Calculated properties

Calculations on V_O + H near the interface of a-SiO₂ on a-InGaZnO₄ (model 2) (5.7 Å into the amorphous SiO2 from interface 2) with HSE06 (remark: one site in one model; the passivant doesn't stay bonded at the defect; its depth differs with its charge; not checked against measurements) yield an energy change on passivation, atoms exchanged with H₂ molecules, Fermi level at midgap of amorphous InGaZnO₄ (negative if exothermic) of -1.30 eV.